Computed values

With DFT-PBEsol, we obtain for alpha-Al(001) (d_slab = 12.0 Å) a surface formation energy of 1.08 J m⁻². As measured, Al (fcc, Fm-3m) has a mean surface energy of 1.169 J/m² (polycrystal, ultrasonic measurement). With vdW-DF3-opt2, we obtain for RbBaBr3 (Pmmn) (remark: doubtful: it includes the strain energy of another functional's geometry) an enthalpy of formation of -2.29 eV atom⁻¹.